Ba₂SrTi₃O₉ [P3m1], Bi_Ti center (site 3 of 3), 1 in 6 by PBE => a 5.767 Å, unit cell dimension c 7.181 Å, doped-site bond distance d_avg, averaged over the 3 nearest neighbours 2.156 Å, change in cell volume per atom 5.099 %